[r2SCAN molecular dynamics] rearranged form of amorphous SiO2 with F, one impact of a neutral 50 eV Ar atom, incident at 30° from the normal, on a line that passes 1.22 Å from F at the top and 0.88 Å from O 3.1 Å below the top, slab at 0 K, depths below the host's highest atom, negative above it (remark: one trajectory, not a mean; a learned potential made the glass): depth of the incident particle at 199 fs = -1.89 Å
[r2SCAN molecular dynamics] initially bare Si(100), with buckled dimers (p(2×2)), after adding 10.2 Cl per nm², one impact of a neutral 50 eV Ar atom, incident along the normal, aimed at a point 0.1 Å from the highest atom, which is Cl, on a line that passes 0.10 Å from Cl 1.0 Å above the top and 1.68 Å from Si at the top, slab at 0 K, depths below the host's highest atom, negative above it (remark: one trajectory, not a mean): depth of the incident particle at 0.8 fs = -4.70 Å, depth of the incident particle at 5 fs = -4.05 Å, depth of the incident particle at 9.2 fs = -3.40 Å, depth of the incident particle at 13.6 fs = -2.76 Å, depth of the incident particle at 18.9 fs = -2.14 Å, depth of the incident particle at 20.3 fs = -2.05 Å
[r2SCAN molecular dynamics] fluorinated monoclinic HfO2(-111), with 18.3 F per nm², one impact of a neutral 25 eV Ar atom, incident at 55° from the normal, on a line that passes 1.85 Å from F 1.2 Å above the top and 0.91 Å from F 0.9 Å above the top, slab at 0 K, depths below the host's highest atom, negative above it (remark: one trajectory, not a mean): depth of the incident particle at 165.5 fs = -4.41 Å
[r2SCAN molecular dynamics] bare Mo(110) surface, one impact of a neutral 5 eV Cl atom, incident at 90° to the surface plane, undeflected path 0.87 and 0.84 Å from Mo atoms at the top and 2.1 Å below it, respectively, target temperature 0 K, depth increasing inward from the highest host atom (remark: one trajectory, not a mean): depth of the incident particle at 1.3 fs = -3.42 Å, depth of the incident particle at 11.1 fs = -2.79 Å, depth of the incident particle at 20.4 fs = -2.15 Å, depth of the incident particle at 32.3 fs = -1.47 Å, depth of the incident particle at 46.8 fs = -1.43 Å, depth of the incident particle at 59.9 fs = -1.69 Å